* HfO2(-111) (monoclinic, clean surface), surface O atom (bonded to 2 Hf, and to Cl of the adsorbate; 0.1 Å above the adsorbate-free surface's top heavy atom) beside reacted Cl2 (split into Cl (on O) and Cl (on Hf)), areal coverage of 0.76 per square nanometer: PBEsol ΔSCF on r²SCAN+rVV10 geometries (remark: its lab check passed, but had no case like this; other products may be lower; less sure, as electrons probably drifted into a level that the hole pulls down) core-level O 1s binding energy (from the vacuum level of the adsorbate-free surface, calibrated to one measured line) 537.64 eV, core-level O 1s binding-energy shift (relative to the substrate's own line) 1.99 eV
* am-Al2O3 with a surface F concentration of 7.2 at./nm², surface O atom (bonded to Al, and to Ta of the adsorbate; 0.5 Å above the adsorbate-free surface's top heavy atom) beside intact adsorbed TaCl5, areal coverage of 0.90 per square nanometer: r²SCAN ΔSCF on r²SCAN+rVV10 geometries (remark: its lab check passed, but had no case like this; one small patch, and a learned potential made the glass; the surface is metastable, as it has a lower form; a bond of the surface opens) core-level O 1s binding energy (from the vacuum level of the adsorbate-free surface, calibrated to one measured line) 537.40 eV, core-level O 1s binding-energy shift (relative to the substrate's own line) -0.32 eV, initial-state part of the O 1s shift (relative to the substrate's own line) 0.20 eV, final-state (screening) part of the O 1s shift (relative to the substrate's own line) -0.52 eV
* dimerized Si(100) (2×1) fully covered by OH/H pairs, one per dimer, with the OH groups in line along one side of the row, surface O atom (bonded to H and Si, and to Ga of the adsorbate; donating an H bond to O; level with the adsorbate-free surface's top heavy atom) beside intact adsorbed GaEt3, areal coverage of 0.85 per square nanometer: HSE06 ΔSCF on r²SCAN+rVV10 geometries (remark: its lab check passed, but had no case like this) core-level O 1s binding energy (from the vacuum level of the adsorbate-free surface, calibrated to one measured line) 536.90 eV
* dried non-crystalline SiO2 with strained, surface-exposed Si and free OH at an areal density of 1.4 nm⁻², surface O atom (bonded to Si, and to Si of the adsorbate; level with the adsorbate-free surface's top heavy atom) beside reacted SiPh(OMe)3 (split into C8H11O2Si (on O) and CH3O (on Si)), areal coverage of 0.69 per square nanometer: HSE06 ΔSCF on r²SCAN+rVV10 geometries (remark: its lab check passed, but had no case like this; one small patch, and a learned potential made the glass; the surface is metastable, as it has a lower form; other products may be lower) core-level O 1s binding energy (from the vacuum level of the adsorbate-free surface, calibrated to one measured line) 536.93 eV, core-level O 1s binding-energy shift (relative to the substrate's own line) -1.22 eV
* Mo(110)/amorphous Al2O3/Mo(110) with an excess of 6.2 O atoms nm⁻², O atom (bonded to 3 Al at 1.76 to 1.87 Å; 2.7 Å from the defect's centre; 3.7 Å into the amorphous Al2O3 from the electrode's outer plane) at an O vacancy (1.2 Å outside the electrode's outer plane) in a stack: LAK ΔSCF on r²SCAN geometries (remark: atoms' shifts narrowly missed their lab check; one small model of the interface; the stack has a lower, rebuilt form; the oxide's binding energies are probably too high) core-level O 1s binding energy (from the Fermi level, calibrated to one measured line) 531.64 eV
* clean Ru(0001), O atom (bonded to N, and to Ru of the surface) of intact adsorbed N2O, areal coverage of 0.99 per square nanometer: RPBE ΔSCF on r²SCAN+rVV10 geometries (remark: at best metastable, as a reacted form is lower) core-level O 1s binding energy (from the Fermi level, calibrated to one measured line) 530.21 eV
* amorphous InGaZnO4 with 6.9 OH per nm², O atom (bonded to O, and to O of the surface) of intact adsorbed O3, coverage 0.86 per nm²: PBEsol ΔSCF on r²SCAN+rVV10 geometries (remark: its lab check passed, but had no case like this; one small patch, and a learned potential made the glass; the surface is metastable, as it has a lower form; a bond of the surface opens; less sure, as electrons probably drifted into a level that the hole pulls down) core-level O 1s binding energy (from the vacuum level of the adsorbate-free surface, calibrated to one measured line) 539.11 eV, core-level O 1s binding-energy shift (relative to the substrate's own line) 4.47 eV
* ZrO2(-111) (monoclinic, hydroxylated, bridging OH at 4.5 nm⁻²), O atom (in C5H7O2; bonded to C, and to 2 Zr of the surface) of reacted acetylacetone (enol) (split into C5H7O2 (on Zr) and H (on O)), areal coverage of 0.75 per square nanometer: r²SCAN ΔSCF on r²SCAN+rVV10 geometries (remark: its lab check passed, but had no case like this; other products may be lower) core-level O 1s binding energy (from the vacuum level of the adsorbate-free surface, calibrated to one measured line) 536.46 eV, core-level O 1s binding-energy shift (relative to the substrate's own line) 1.80 eV, initial-state part of the O 1s shift (relative to the substrate's own line) 1.17 eV, final-state (screening) part of the O 1s shift (relative to the substrate's own line) 0.63 eV
* Ir(111)-(2×2)-O (θ = 1/4, fcc sites), surface O atom (bonded to H, and to Si of the adsorbate; 1.7 Å above the adsorbate-free surface's top heavy atom) beside reacted SiH3(NiPr2) (split into C6H14NSi (on Ir and O), 2 × H (on Ir) and OH (with O from the slab, with no bond to the surface)), areal coverage of 0.98 per square nanometer: r²SCAN ΔSCF on r²SCAN+rVV10 geometries (remark: its lab check passed, but had no case like this; other products may be lower) core-level O 1s binding energy (from the Fermi level, calibrated to one measured line) 531.14 eV